Te on As's site at the Ga core of the 90° Shockley partial in GaAs (space group F-43m) (Burgers vector 1/6⟨112⟩, line along ⟨110⟩, glide plane (111), core structure: glide set, with the double-period reconstruction, one defect per 16.0 Å of line) was studied in r²SCAN, where its shortest interatomic distance from Te in the bulk crystal (charge state +1) equals 2.68 Å and its Löwdin partial charge of Te in the bulk for the +1 charge state equals 0.30 e.
Te on Hf's site at the I2 stacking fault on (0001) in Hf (space group P63/mmc) was studied in r²SCAN, where its nearest-neighbor distance of Te on the site nearest the fault plane equals 3.14 Å, its Te nearest-neighbour distance far from the fault plane equals 3.14 Å and its relaxation volume Ω_rel in the bulk-like region distant from the fault equals -2.5 Å^3.